Calculated properties

crystal & space group & case & functional & remark & result \\
\hline
Fe$_7$Ga & I4/mmm & +3% biaxial strain in the (110) plane & DFT (PBEsol) & - & softest optical mode frequency at q = 0 (negative if unstable) 151.6 cm^-1 \\
Al2GaSbAs2 & P1 & - & DD-r2SCANH & - & calculated bandgap 1.6 eV \\
Cs$_4$BeP$_2$ & R$\bar{3}$m & - & DFT-LDA & - & calculated direct band gap 1.540 eV \\
Heusler ScCu$_2$In & Fm$\bar{3}$m & +2% biaxial strain in the (001) plane & DFT (r2SCAN) & without LO-TO splitting & ω$_{max}$(Γ) 240 cm^-1 \\